When an O atom (neighbours Ga at 1.94 Å (which has 5 O), Zn at 2.01 Å (4 O), In at 2.12 Å (5 O), In at 2.20 Å (5 O); 3.3 Å from the defect) at interstitial H (charge -1; as H on metal; nearest metals Zn at 1.6 Å, Zn at 1.7 Å, In at 3.2 Å, In at 3.4 Å and Zn at 3.4 Å) in InGaZnO4 in a low-density amorphous state at 5.53 g/cm³ is calculated with r2SCAN (remark: such values missed their lab check; a learned potential made the glass; usually not the lowest form at this charge), the quadrupole coupling C_Q of ¹⁷O is -2.16 MHz and the field-gradient asymmetry η is 0.60. When an O atom (bonded to 4 In; 3.96 Å from the defect) at interstitial H (charge -1; as a hydroxyl; nearest metals In at 2.6 Å, In at 2.7 Å, In at 2.8 Å, In at 2.9 Å and In at 2.9 Å) in am-In2O3 is calculated with r2SCAN (remark: such values missed their lab check; a learned potential made the glass; it may ionize in a larger cell; metals trap two of the electrons, and in HSE06 such forms are almost never as stable as charge +1; includes a lasting rearrangement of the glass; the sign means little, as η is near 1), the quadrupole coupling C_Q of ¹⁷O is 1.48 MHz and the field-gradient asymmetry η is 0.93. We ran r2SCAN on an O atom (bonded to 4 Zn; 2.92 Å from the defect) at interstitial H (charge +1; as a hydroxyl; nearest metals Zn at 2.5 Å, In at 2.6 Å, In at 2.6 Å, Zn at 2.6 Å and Zn at 2.9 Å) in non-crystalline In-Zn oxide of metal composition In:Zn = 1:1 (remark: such values missed their lab check; a learned potential made the glass; includes a lasting rearrangement of the glass) and found that its quadrupole coupling C_Q of ¹⁷O is -1.31 MHz and its field-gradient asymmetry η is 0.88. When an O atom (bonded to 2 Ga and 2 Zn; 3.48 Å from the defect) at interstitial H (charge +1; as a hydroxyl; nearest metals Ga at 2.4 Å, Zn at 2.6 Å, In at 2.6 Å, Ga at 2.7 Å and Zn at 2.9 Å) in a-In–Ga–Zn–O with cation ratio In:Ga:Zn = 1:3:2 is calculated with r2SCAN (remark: such values missed their lab check; a learned potential made the glass; the sign means little, as η is near 1), the quadrupole coupling C_Q of ¹⁷O is -1.96 MHz and the field-gradient asymmetry η is 0.98. When an O atom (bonded to 4 Zn; 3.34 Å from the defect) (the lower in coupling of 2 such) at an O vacancy (charge 0; the missing O was bonded to 1 In and 3 Zn; nearest metals Zn at 1.7 Å, Zn at 1.8 Å, In at 2.0 Å, Zn at 2.4 Å and In at 3.3 Å) in non-crystalline In-Zn oxide of metal composition In:Zn = 1:3 is calculated with r2SCAN (remark: such values missed their lab check; a learned potential made the glass; the sign means little, as η is near 1), the quadrupole coupling C_Q of ¹⁷O is 1.15 MHz and the field-gradient asymmetry η is 0.92. When an O atom (bonded to 1 Ga and 3 Zn; 2.86 Å from the defect) at an O vacancy (charge 0; the missing O was bonded to 2 In and 2 Zn; nearest metals Zn at 1.7 Å, In at 2.2 Å, In at 2.6 Å, Zn at 3.0 Å and Ga at 3.1 Å) in a-In–Ga–Zn–O with cation ratio In:Ga:Zn = 1:1:2 is calculated with HSE06 on r²SCAN geometries (remark: such values missed their lab check; a learned potential made the glass), the quadrupole coupling C_Q of ¹⁷O is 2.51 MHz. We ran LAK on r²SCAN geometries on an O atom (bonded to 1 In, 1 Ga and 1 Zn; 3.13 Å from the defect) at an O vacancy holding one H (charge -1; as H on metal; the missing O was bonded to 3 In and 1 Zn; nearest metals Ga at 1.6 Å, In at 1.7 Å, In at 2.4 Å, Zn at 3.0 Å and In at 3.6 Å) in a-In–Ga–Zn–O with cation ratio In:Ga:Zn = 2:1:1 (remark: such values missed their lab check; a learned potential made the glass; metals trap two of the electrons, and in HSE06 such forms are almost never as stable as charge +1) and found that its quadrupole coupling C_Q of ¹⁷O is 4.26 MHz. We ran HSE06 on r²SCAN geometries on an O atom (bonded to 3 In and 2 Zn at 2.10 to 2.49 Å) in a-In–Ga–Zn–O with cation ratio In:Ga:Zn = 5:1:3 (defect-free, quenched sample 2) (remark: such values missed their lab check; a learned potential made the glass) and found that its quadrupole coupling C_Q of ¹⁷O is 1.32 MHz. When an O atom (bonded to 1 In, 1 Ga and 1 Zn at 1.84 to 2.14 Å) in a-In–Ga–Zn–O with cation ratio In:Ga:Zn = 5:1:6 (defect-free, quenched sample 4) is calculated with r²SCAN with semicore states (remark: such values missed their lab check; a learned potential made the glass), the quadrupole coupling C_Q of ¹⁷O is -4.78 MHz. We ran HSE06 on r²SCAN geometries on an O atom (bonded to 2 In and 1 Ga; 2.43 Å from the defect) at an O vacancy (charge +2; the missing O was bonded to 3 In and 1 Ga; nearest metals In at 2.2 Å, In at 2.4 Å, Ga at 2.6 Å, In at 2.8 Å and In at 3.8 Å) in a-In–Ga–Zn–O with cation ratio In:Ga:Zn = 4:1:1 (remark: such values missed their lab check; a learned potential made the glass) and found that its quadrupole coupling C_Q of ¹⁷O is 6.04 MHz. When an O atom (bonded to 2 Ga and 1 Zn; 2.78 Å from the defect) at interstitial H (charge -1; as H on metal; nearest metals Ga at 1.6 Å, Ga at 2.1 Å, Ga at 3.0 Å, Ga at 3.1 Å and Zn at 3.3 Å) in non-crystalline Ga-Zn oxide of metal composition Ga:Zn = 5:1 is calculated with HSE06 on r²SCAN geometries (remark: such values missed their lab check; a learned potential made the glass; usually not the lowest form at this charge; includes a lasting rearrangement of the glass), the quadrupole coupling C_Q of ¹⁷O is 5.40 MHz. When an O atom (bonded to 4 Zn; 3.62 Å from the defect) at an O vacancy holding two H (charge +2; as one H on metal and a hydroxyl; the missing O was bonded to 2 Ga and 1 Zn; nearest metals Ga at 1.4 Å, Zn at 1.9 Å, Ga at 2.3 Å, Zn at 3.6 Å and Zn at 3.6 Å) in amorphous Ga-Zn oxide (Ga:Zn = 1:5) is calculated with LAK on r²SCAN geometries (remark: such values missed their lab check; a learned potential made the glass; includes a lasting rearrangement of the glass), the quadrupole coupling C_Q of ¹⁷O is 1.62 MHz. We ran HSE06 on r²SCAN geometries on an O atom (bonded to 1 In and 2 Zn; to 1 In and 3 Zn without the defect; 3.45 Å from the defect) at interstitial H (charge -1; as H on metal; nearest metals Zn at 1.7 Å, In at 1.8 Å, In at 2.7 Å, Zn at 3.3 Å and In at 3.4 Å) in amorphous In-Ga-Zn oxide (In:Ga:Zn = 1:3:6) (remark: such values missed their lab check; a learned potential made the glass; usually not the lowest form at this charge) and found that its quadrupole coupling C_Q of ¹⁷O is 4.97 MHz. When an O atom (bonded to 3 Ga; 3.77 Å from the defect) at interstitial H (charge -1; as H on metal; nearest metals In at 1.9 Å, In at 1.9 Å, Ga at 2.7 Å, Ga at 2.8 Å and Ga at 3.3 Å) in non-crystalline In-Ga oxide of metal composition In:Ga = 1:2 is calculated with LAK on r²SCAN geometries (remark: such values missed their lab check; a learned potential made the glass; usually not the lowest form at this charge), the quadrupole coupling C_Q of ¹⁷O is 4.48 MHz. When an O atom (bonded to 2 In and 2 Zn; 2.70 Å from the defect) at interstitial H (charge -1; as H on metal; nearest metals Zn at 1.8 Å, In at 1.9 Å, Zn at 2.4 Å, In at 3.3 Å and Zn at 3.4 Å) in a-In–Ga–Zn–O with cation ratio In:Ga:Zn = 2:1:2 is calculated with r2SCAN (remark: such values missed their lab check; a learned potential made the glass; usually not the lowest form at this charge), the quadrupole coupling C_Q of ¹⁷O is -2.81 MHz and the field-gradient asymmetry η is 0.61. We ran LAK on r²SCAN geometries on an O atom (bonded to 3 Ga; 3.00 Å from the defect) at an O vacancy holding one H (charge +1; as H on metal; the missing O was bonded to 1 In and 2 Ga; nearest metals Ga at 1.7 Å, In at 2.2 Å, Ga at 2.4 Å, Ga at 2.7 Å and Ga at 3.5 Å) in amorphous In-Ga oxide (In:Ga = 3:1) (remark: such values missed their lab check; a learned potential made the glass) and found that its quadrupole coupling C_Q of ¹⁷O is 6.73 MHz.